First-principles data

SiHCl3 on Si-terminated tetragonal WSi2(112)
functional: rev-vdW-DF2
remark: this method missed its lab check on binding energies
Gibbs free energy change on adsorption (harmonic) at 200 °C and 10 Pa: 0.79 eV
Gibbs free energy change on adsorption (harmonic) at 300 °C and 10 Pa: 1.02 eV
Gibbs free energy change on adsorption (harmonic) at 400 °C and 10 Pa: 1.25 eV